Calculated properties

MoPd6Zn (space group P4/mmm, #123), Mo_Zn (q = 0), 32-site supercell / HSE12 / N(E) within ~0.4 eV of E_F 0.431 states/eV per atom
Hf2ZrNbN4 (space group P-6m2, #187) / DFT (r2SCAN) / lattice constant a 3.103 Å / c-axis lattice parameter 11.00 Å
Sr2Au4GaAl3 (space group P-4m2), neutral Sr vacancy, 30-atom cell, from the pure elements / PET-OMat-S (machine-learned potential) / formation energy E_f 2.86 eV
Ca2MgAu(110) slab (space group P4/mmm, #123), 10.2 Å thick film / sX-LDA (remark: doubtful: it includes the strain energy of another functional's geometry) / γ_surf 0.62 J m-2
Sc2ZrNiCu2Ga3 (space group Amm2, #38) / DFT (r2SCAN) / cell volume per atom 15.9 Å^3/atom
TaW2S3Se3 (space group Cm, #8), ultrathin sheet, thickness of 3 layers / mBEEF (remark: doubtful) / E_vac − E_F 5.51 eV
Cd5ZnSe6 (space group P1), neutral Se vacancy (site 4 of 6), 24-atom cell, from the pure elements / DFT-PBEsol / formation energy E_f 2.76 eV
LiLuSTe (space group P3m1), (11-20) surface, 12.2 Å film / DFT (r2SCAN) / electron affinity χ 2.96 eV
MgCd3ZnTe5(11-20) slab (space group R3m, #160), 6.8 Å thick film / DFT (LDA) / electron affinity χ 3.71 eV
beta-cobalt(II) pyroarsenate(110) slab (space group C2/m, #12), 9.9 Å thick film / hybrid DFT (HSE06) / largest local magnetic moment (spin contribution) 2.731 μB
Mg3VRh4 (space group R-3m), (10-10) surface, 5.0 Å film / HISS / E_vac − E_F 3.85 eV
LiLa2FeO6 (space group R-3), neutral O interstitial, 40-atom cell / DFT (r2SCAN) (remark: not the ground state) / maximum atomic displacement in the host lattice 0.522 Å
TiMnRhCo(110) slab (space group F-43m, #216), 6.3 Å thick film / DFT (r2SCAN) (remark: doubtful: it includes the strain energy of another functional's geometry) / γ_surf 2.27 J m-2
MgLa2(001) slab (space group Cmcm, #63), 11.4 Å thick film / DFT (r2SCAN) / mean distance to the closest neighbouring atom 3.419 Å / shortest nearest-neighbor distance 3.378 Å
CdZn5S5Se (space group Cm, #8), V_S (q = 0) (site 4 of 5), 36-atom supercell, referenced to the pure elements / PET-MAD-S 1.6 (machine-learned potential) / formation energy E_f 4.10 eV
Nb8As3P5 (space group Amm2, #38), V_P (q = 0) (site 1 of 4), 32-atom supercell, referenced to the pure elements / DFT (LDA) (remark: doubtful: it includes the strain energy of another functional's geometry) / formation energy E_f 4.80 eV